When ordered Sn0.25Ge0.75S [No. 65] is calculated with PBEsol, the volume is 20.1 Å³ per atom. When GeSi2N4 [No. 6] (-1.6% uniaxial strain along [100]) is calculated with GFN1-xTB (tight binding), the volume is 11.7 Å³ per atom. When ordered Ta0.5Nb0.5As [No. 44] (+1% biaxial strain in the (001) plane, other dimensions held) is calculated with PBEsol, the E_strained − E_unstrained is 4.545 meV/atom and the average of the two in-plane principal stresses (tension taken as positive) is 4.343 GPa. We ran LDA on a 2D slab of GeSe (-0.5% biaxial strain in its plane) and found that its theoretical band gap is 2.07 eV.